Calculated properties

r2SCAN+rVV10 run on CoCp(CO)2 adsorbed on W(110), with half a layer of O in threefold hollows (2×1), coverage 0.88 × 10¹⁴ cm⁻², molecular state (remark: at best metastable, as a reacted form is lower in r2SCAN+rVV10) finished: d_min(C_ads-W_surf) = 2.20 angstrom, d_min(O_ads-W_surf) = 2.13 angstrom, maximum adsorption-induced C–O bond length change = 0.202 angstrom, maximum adsorption-induced Co–C bond length change = 0.111 angstrom, largest Δd(C-C) on adsorption = -0.021 angstrom